DFT results

## diffusive transport of carbon along the Σ3[1$\bar{1}$0](111) symmetric tilt GB in tungsten (bcc)
RPBE results
remark: the same calculation in r2SCAN missed its lab check
interstitial C migration energy along [1$\bar{1}$0]: 2.39 eV
interstitial C migration energy along [11$\bar{2}$]: 2.39 eV